Computed values

gaseous SnF4(OMe2), name: (dimethyl ether)tetrafluorotin by ωB97X-D3(BJ) → zero-point energy 2.490 eV
gaseous GeOBr⁺, singlet, rearranged, cation of: bromooxogermanium by ωB97X-D3(BJ) → zero-point energy 0.095 eV
gaseous Al(EtCp)Me2, name: (ethylcyclopentadienyl)dimethylaluminium by ωB97X-D3(BJ) → zero-point energy 5.799 eV
gaseous SbBr⁻, doublet, anion of: antimony monobromide by ωB97X-D3(BJ) → zero-point energy 0.013 eV, harmonic wavenumber 215 cm-1
gaseous Ru(O)H2⁺, quartet, rearranged, cation of: dihydridooxoruthenium by ωB97X-D3(BJ) → zero-point energy 0.507 eV
gaseous ZnEt(CF3), name: ethyl(trifluoromethyl)zinc by ωB97X-D3(BJ) → zero-point energy 2.132 eV
gaseous IrBr3, name: iridium tribromide by ωB97X-D3(BJ) → zero-point energy 0.066 eV
gaseous BBr2(SH)⁺, doublet, cation of: dibromo(sulfanyl)borane by ωB97X-D3(BJ) → zero-point energy 0.395 eV, lowest harmonic wavenumber 132 cm-1, highest harmonic wavenumber 2678 cm-1